trigonal CaLi2C6P (P3m1), wavelength: 633, thickness: 10 | PBE, for the best-conducting or the mean polarisation | energy of the first plasmon for the polarisation of highest conductivity or averaged over polarisations 7.56 eV
monoclinic Mo3Rb2O10 (C2/c) | r2SCAN meta-GGA | net magnetic moment μ 0.00 Bohr magnetons per atom
BaCu2Si2 (I4/mmm) | r2SCAN meta-GGA | redness minus yellowness (a* − b*) 1
epsilon1-Cu3Ge (Pmmn), wavelength: 633, thickness: 10 | DFT (PBE) | minimum ħω_p over polarizations 6.01 eV | optical reflectance for 633 nm light 60 % | plasmonic figure of merit −ε′/ε″ at 633 nm 0.11 | L* 83 | color coordinate a* -2 | b* -1
monoclinic Pd3Cs2Si3 (C2) | r2SCAN+rVV10 | spin polarization P of the electric current (P < 0 for minority spin) 0.0 % | rms group velocity of electrons at the Fermi energy 3.04 10⁵ m/s | minimum directional plasma frequency 0.82 eV | bulk resistivity times mean free path, ρ_0λ 116.4 10⁻¹⁶ Ω m² | ρ × λ (best axis) 63.4 10⁻¹⁶ Ω m² | ρ_0λ along the worst transport axis 204.4 10⁻¹⁶ Ω m²
KSnP (P63mc) | r2SCAN+rVV10 | mean atomic volume 29.0 Å^3/atom
tetragonal Ru2LaGeSi (I4mm) | DFT (PBEsol) | bulk resistivity at room temperature 16.4 μΩ cm
Ti2CN (R-3m) | r2SCAN+rVV10 | net magnetic moment μ 0.00 Bohr magnetons per atom